Simulation summary

monoclinic HfO2, interstitial Cu neighboring a La atom occupying a Hf lattice site by DFT (r2SCAN) => binding energy E_b (energy cost of separating the pair) for La_Hf (q = 0) + Cu_i (q = +2) → (La_Hf–Cu_i) (q = +2) 1.08 eV, binding energy E_b (energy cost of separating the pair) for La_Hf (q = -1) + Cu_i (q = +2) → (La_Hf–Cu_i) (q = +1) 0.61 eV, binding energy E_b (energy cost of separating the pair) for La_Hf (q = -1) + Cu_i (q = +1) → (La_Hf–Cu_i) (q = 0) 0.41 eV, binding energy E_b (energy cost of separating the pair) for La_Hf (q = -1) + Cu_i (q = -1) → (La_Hf–Cu_i) (q = -2) 0.12 eV
Zn2TiO4 (space group P4_322), Zn-on-Ti antisite defect by r²SCAN with HSE06 band edges => number of unpaired electrons in the +1 charge state 1, number of unpaired electrons in the 0 charge state 2, number of unpaired electrons in the -1 charge state 1, number of unpaired electrons in the -2 charge state 0.00
V0.75Hf0.25B2 (space group P6/mmm), random-alloy phase by DFT (r2SCAN) => enthalpy of mixing 64.6 meV per atom, regular-solution interaction parameter 1.033 eV per shared site, density 6.93 g/cm^3, relative volume deviation from Vegard's law 1.0 %
Sr2Sc2(B2O5)(BO3)2 (space group P-1), O self-interstitial, under the most favorable growth conditions for the defect by r²SCAN with HSE06 band edges (remark: further charges may be stable) => E_form (E_F at midgap) 0.63 eV